First-principles data

[DD-PBE0 on HSE06 geometries] monoclinic ZrO2, complex formed by an O monovacancy and Ga on the Zr site, charge -2, spin 1/2, on the O site with 3 Zr at a mean 2.09 Å, about C1 symmetry, nucleus: Zr with 7 O at 2.09 to 2.27 Å, 3.36 Å from the atom with the most spin (remark: not checked against measurements): CQ(⁹¹Zr) = -21.4 MHz
[r2SCAN on HSE06 geometries] HfZrO4 (space group Pc, monoclinic), complex formed by Ta on the Hf site and F on the O site, polar orthorhombic phase, Hf and Zr in alternate (001) planes, charge -1, spin 1/2, on the O site with 2 Hf and 2 Zr at a mean 2.19 Å, about C1 symmetry, nucleus: Zr with 6 O at 1.99 to 2.29 Å and 1 F at 2.33 Å, 3.88 Å from the atom with the most spin (remark: not checked against measurements; this charge is never the stable one): CQ(⁹¹Zr) = 26.0 MHz
[DD-PBE0 on HSE06 geometries] baddeleyite-type HfO2, complex formed by Zr on the Hf site and Mg on the Hf site, charge -1, spin 1/2, about C1 symmetry, nucleus: Zr with 7 O at 1.97 to 2.32 Å, part of the defect, 4.33 Å from the atom with the most spin (remark: this charge is never the stable one): CQ(⁹¹Zr) = -24.5 MHz, integrated spin magnetization in the atom's Voronoi volume = 0.000 electrons
[PBEsol on HSE06 geometries] wurtzite AlN, complex formed by Zr on the Al site and Ge on the Al site, charge +1, spin 1/2, about Cs symmetry, nucleus: Zr with 5 N at 2.04 to 2.71 Å, part of the defect and with the most spin (remark: not checked against measurements; this charge is never the stable one): CQ(⁹¹Zr) = -28.4 MHz